DFT results

When LaIr$_2$P in #63 is calculated with r²SCAN, the average volume per atom is 18.4 Å³/atom.
We ran r2SCAN+U on Rb$_2$PbNpBr$_8$ in #10 and found that its average volume per atom is 41.5 Å³/atom.
When NpI$_2$Br in #12 is calculated with r2SCAN+rVV10, the average volume per atom is 42.0 Å³/atom.
When Rb$_3$La$_2$CeS$_6$ in #12 is calculated with r2SCAN+rVV10, the average volume per atom is 30.1 Å³/atom.
When Sc$_6$MnNi$_5$ in #51 is calculated with r²SCAN, the average volume per atom is 16.2 Å³/atom.
We ran r²SCAN on BaSr$_4$Ca in #123 and found that its average volume per atom is 55.2 Å³/atom.
We ran r²SCAN on Gd$_3$Pd$_6$Sb$_5$ in #59 and found that its average volume per atom is 21.2 Å³/atom.
We ran r²SCAN on IrVZn2 in F-43m, #216 and found that its average volume per atom is 13.5 Å³/atom.
We ran r2SCAN+U on RbFe(SeO$_4$)$_2$ in #150 and found that its average volume per atom is 16.1 Å³/atom.
When La$_2$Au$_3$Ge in #69 is calculated with r²SCAN, the average volume per atom is 24.1 Å³/atom.
We ran r²SCAN on ScCo$_2$Ni$_4$ in #139 and found that its average volume per atom is 12.1 Å³/atom.
We ran r2SCAN+rVV10 on Cs$_3$LiNp$_3$S$_8$ in #166 and found that its average volume per atom is 30.1 Å³/atom.